- the reaction SiH3Cl* → SiH2Cl* + H* on Si-terminated TaSi2(10-12) precovered with 7.9 Br per nm², 1.53 nm² cell: rev-vdW-DF2 (remark: not checked against measurements; the surface itself rearranges; an adsorbed state may be short-lived; the layer rearranges into a higher form than its reference, and a lower one may exist; the layer has a lower arrangement that the search missed; may include a further rebuilding of the surface) reaction energy (each species adsorbed separately) 0.21 eV
- Ga2O3 in non-crystalline form, reaction Ga-O + HBr → Ga-Br + H-O of one molecule with one Ga-O bond, attack on Ga bonded to 6 O, cleaving one typical 2.01 Å bond to O that links 3 Ga, at 107° and 131° to that bond: rev-vdW-DF2 on r2SCAN+rVV10 geometries (remark: the same calculation in r2SCAN+rVV10 missed its lab check on reaction energies; a learned potential made the glass; other bonds change too; the search is unsure in glasses with a metal; the molecule falls apart with no barrier) reaction energy (from the free gas and the empty glass, negative if favourable) 1.46 eV
- five-coordinate site of α-AlF3(01-12), ligand transfer F* + TiCl4 → Cl* + TiFCl3, which hands Cl to a top Al atom (originally bonded to 5 F; already with 1 Cl in place of as many F), 1.92 nm² surface cell: HSE06-D3(BJ)//r2SCAN+rVV10 (remark: not checked against measurements; other bonds change too; the ligand ends on another atom) reaction energy (from the separated reactants to the separated products) 0.10 eV
- amorphous SiO2 with 4.1 OH per nm², etch step (*O)3Si(OH) + HF(g) → (*O)2SiF(OH) + *OH (HF breaking the Si-O back bond, with a neighbouring group of the surface as the proton's relay), at a site where one Si atom starts bonded to O at 1.60, O at 1.63, O at 1.64, O at 1.64 Å, 1.45 nm² cell: rev-vdW-DF2//r2SCAN+rVV10 (remark: not checked against measurements; one patch of a glass that a learned potential made; one site of one small amorphous model; the surface is metastable, as it has a lower form) reaction energy (from the separated reactants to the product) 0.18 eV, reaction energy (from the separated reactants to the product, at the best site found) -1.55 eV